First-principles data

NbCsN$_{2}$ [Fd$\bar{3}$m] by HSE06 hybrid DFT → calculated energy band gap 2.56 eV
thortveitite-type Y$_{2}$Si$_{2}$O$_{7}$ by r2SCAN meta-GGA → calculated energy band gap 5.46 eV